Computed values

Calculations on Hg2Ge2AsP3 (space group C2) with r2SCAN with HSE06 band edges yield a p type limit above valence band of -0.04 eV and a n type limit below conduction band of -0.48 eV.

Calculations on I-copper tungsten sulfide with r2SCAN+rVV10 with HSE06 band edges yield a p type limit above valence band of -0.05 eV and a n type limit below conduction band of 0.17 eV.

With r2SCAN with HSE06 band edges, we obtain for NbSr2N3 (space group C2/c) (remark: only lower bounds) a p type limit above valence band of 0.60 eV and a n type limit below conduction band of -0.29 eV.

Calculations on ordered Mg0.5Cd0.5Se (space group P3m1) with r2SCAN+rVV10 with HSE06 band edges yield a p type limit above valence band of -0.06 eV and a n type limit below conduction band of -0.46 eV.

With r2SCAN with HSE06 band edges, we obtain for fergusonite LaNbO4 (space group C2/c) a p type limit above valence band of 1.16 eV.

With r2SCAN with HSE06 band edges, we obtain for ordered Ga0.25Al0.75N (space group Pmn2_1) a p type limit above valence band of 0.29 eV and a n type limit below conduction band of -0.04 eV.

With r2SCAN+rVV10 with HSE06 band edges, we obtain for chalcopyrite SnMgAs2 (space group I-42d) a p type limit above valence band of 0.35 eV and a n type limit below conduction band of -0.22 eV.

Calculations on Sc2TeS2 (space group Immm) with r2SCAN+rVV10 with HSE06 band edges yield a p type limit above valence band of 0.43 eV and a n type limit below conduction band of -0.24 eV.

With r2SCAN with HSE06 band edges, we obtain for HfBaN2 (space group P4/nmm) a p type limit above valence band of 0.30 eV and a n type limit below conduction band of -0.91 eV.

With r2SCAN+rVV10 with HSE06 band edges, we obtain for ordered GaSb0.75As0.25 (space group P-43m) a p type limit above valence band of -0.93 eV and a n type limit below conduction band of -0.59 eV.

With r2SCAN with HSE06 band edges, we obtain for bismuth copper oxyselenide (space group P4/nmm) a p type limit above valence band of -0.42 eV and a n type limit below conduction band of 0.46 eV.

Calculations on Al2TeSe2 (space group I4_1md) with r2SCAN+rVV10 with HSE06 band edges yield a p type limit above valence band of 0.03 eV and a n type limit below conduction band of 0.56 eV.

With r2SCAN+rVV10 with HSE06 band edges, we obtain for ordered Ga0.25Al0.75Sb (space group P-43m) a p type limit above valence band of -0.56 eV and a n type limit below conduction band of -0.42 eV.

With r2SCAN with HSE06 band edges, we obtain for hafnium(IV) nitride (space group C2/m) a p type limit above valence band of 1.40 eV and a n type limit below conduction band of -1.07 eV.

Calculations on rock-salt barium sulfide (space group Fm-3m) with r2SCAN+rVV10 with HSE06 band edges yield a p type limit above valence band of -0.18 eV and a n type limit below conduction band of -1.68 eV.

With r2SCAN with HSE06 band edges, we obtain for NdB3O6 (space group C2/c) (remark: only lower bounds) a p type limit above valence band of 1.23 eV and a n type limit below conduction band of 2.33 eV.

With r2SCAN with HSE06 band edges, we obtain for Zn3BeSe4 (space group I-42m) a p type limit above valence band of -0.46 eV and a n type limit below conduction band of 0.35 eV.

Calculations on SrCa2BiN (space group P4/mmm) with r2SCAN+rVV10 with HSE06 band edges yield a p type limit above valence band of -0.33 eV and a n type limit below conduction band of -0.94 eV.

Calculations on NaKS (space group Pnma) with r2SCAN with HSE06 band edges (remark: only lower bounds) yield a p type limit above valence band of -0.16 eV and a n type limit below conduction band of 0.02 eV.

Calculations on SrRa2Se3 (space group P-3m1) with r2SCAN+rVV10 with HSE06 band edges (remark: only lower bounds) yield a p type limit above valence band of -0.32 eV and a n type limit below conduction band of -1.34 eV.

With r2SCAN with HSE06 band edges, we obtain for Sc4Ba3O9 (space group R-3m) a p type limit above valence band of 0.77 eV and a n type limit below conduction band of 0.20 eV.

Calculations on Ca3MgO4 (space group Cmmm) with r2SCAN with HSE06 band edges (remark: only lower bounds) yield a p type limit above valence band of 0.23 eV and a n type limit below conduction band of 0.90 eV.

Calculations on ZnY2O4 (space group C2/m) with r2SCAN with HSE06 band edges yield a p type limit above valence band of 1.08 eV and a n type limit below conduction band of 1.36 eV.

Calculations on SrMgP3O2N5 (space group P21/c) with r2SCAN with HSE06 band edges yield a p type limit above valence band of 1.21 eV and a n type limit below conduction band of 1.92 eV.

With r2SCAN with HSE06 band edges, we obtain for Hf2Y2O5Se2 (space group I4/mmm) a p type limit above valence band of -0.32 eV and a n type limit below conduction band of 0.52 eV.

With r2SCAN with HSE06 band edges, we obtain for Sr2(CN2)Cl2 (space group C2/m) (remark: only lower bounds) a p type limit above valence band of 2.05 eV and a n type limit below conduction band of 0.34 eV.

With r2SCAN with HSE06 band edges, we obtain for SrMgNiH4 (space group P213) a p type limit above valence band of 0.41 eV and a n type limit below conduction band of 0.53 eV.

Calculations on BaWO4 (space group P21/c) with r2SCAN with HSE06 band edges (remark: only lower bounds) yield a p type limit above valence band of 1.56 eV and a n type limit below conduction band of 0.46 eV.

With r2SCAN+rVV10 with HSE06 band edges, we obtain for cadmoselite (cadmium selenide) a p type limit above valence band of -0.22 eV and a n type limit below conduction band of -0.86 eV.

With r2SCAN+rVV10 with HSE06 band edges, we obtain for gallium(III) telluride (space group Cc) a p type limit above valence band of -0.25 eV and a n type limit below conduction band of 0.18 eV.

With r2SCAN with HSE06 band edges, we obtain for iron trigallide (space group P4_2/mnm) a p type limit above valence band of -0.11 eV and a n type limit below conduction band of -0.46 eV.

Calculations on ordered Ba0.25Sr0.75F2 (space group Pm-3m) with r2SCAN with HSE06 band edges (remark: only lower bounds) yield a p type limit above valence band of 0.06 eV and a n type limit below conduction band of 0.33 eV.